compound  symmetry  case  method  remark  result
RhAu2Bi4 intermetallic  C2/m, No. 12  neutral antisite Au on the Rh sublattice, 28-atom cell  DFT-PBEsol  -  N(E) within ~0.4 eV of EF 0.467 states/eV per atom
Hf2TaS5Te  P3m1  neutral Hf interstitial, 36-atom cell  rVV10  -  N(E) within ~0.4 eV of EF 0.332 states/eV per atom
Sc3Sb2Te  C2/m, No. 12  -  hybrid DFT (HSE06)  -  N(E) within ~0.4 eV of EF 0.320 states/eV per atom
ZrV3Mo2N6 (zirconium vanadium molybdenum nitride)  P3m1, No. 156  Cr-for-Mo substitution (site 1 of 2), 16.7% Cr  DFT (r2SCAN)  -  N(E) within ~0.4 eV of EF 0.531 states/eV per atom
MgRuCo2C (magnesium ruthenium cobalt carbide)  P4/mmm, No. 123  neutral antisite Mg on the Co sublattice, 30-atom cell  hybrid DFT (HSE06)  -  N(E) within ~0.4 eV of EF 0.254 states/eV per atom; spin polarization P close to the Fermi level -26.37 %; cell spin magnetic moment 11.99 μB; maximum spin magnetic moment on a single atom 1.693 μB
Nb4W2RuCu  R-3m  -  DFT-PBEsol  -  N(E) within ~0.4 eV of EF 0.606 states/eV per atom
SrRh6As4  P-6m2  Sn substituting for As (9-fold site), 1 in 12  DFT (r2SCAN)  -  N(E) within ~0.4 eV of EF 0.471 states/eV per atom
Ti2Ir6B (titanium iridium boride)  P4/mmm, No. 123  Fe-for-Ir substitution (13-fold site), 1 in 24  hybrid DFT (HSE06)  -  N(E) within ~0.4 eV of EF 0.258 states/eV per atom; spin polarization P close to the Fermi level 2.62 %; cell spin magnetic moment 1.572 μB; maximum spin magnetic moment on a single atom 2.540 μB
Ag2Sn intermetallic  C2/m, No. 12  Si-for-Sn substitution, 1 in 12  HSEsol  -  N(E) within ~0.4 eV of EF 0.285 states/eV per atom
Zr2InC (zirconium indium carbide)  R-3m, No. 166  Sn-for-In substitution, 1 in 7  DFT (LDA)  -  N(E) within ~0.4 eV of EF 0.335 states/eV per atom
Ta2Mo intermetallic  P-3m1, No. 164  -  r2SCAN+SOC  -  N(E) within ~0.4 eV of EF 0.955 states/eV per atom
HfRhCuAl intermetallic  F-43m, No. 216  Nb-for-Hf substitution, 1 in 8  SG4  -  N(E) within ~0.4 eV of EF 0.568 states/eV per atom
PuRh3 intermetallic  Pm-3m, No. 221  Sn-for-Rh substitution, 1 in 24  DFT-PBEsol  -  N(E) within ~0.4 eV of EF 2.112 states/eV per atom; spin polarization P close to the Fermi level 68.01 %; cell spin magnetic moment 26.13 μB; maximum spin magnetic moment on a single atom 3.970 μB
MgV2O4 (magnesium vanadium oxide)  R3m, No. 160  Al-for-Mg substitution (4-fold site), 1 in 4  DFT (r2SCAN)  -  N(E) within ~0.4 eV of EF 0.342 states/eV per atom; spin polarization P close to the Fermi level 99.97 %; cell spin magnetic moment 17 μB; maximum spin magnetic moment on a single atom 1.808 μB
ZrPd6Au2  C2/m  -  r2SCAN+SOC  -  N(E) within ~0.4 eV of EF 0.509 states/eV per atom
Cs2NaNbOF5  I4mm  neutral F vacancy (next to 1 Na and 1 Nb), 30-atom cell  DFT (LDA)  doubtful: the average over energy may be far from the value at the Fermi level itself, and can even change the other way  N(E) within ~0.4 eV of EF 0.362 states/eV per atom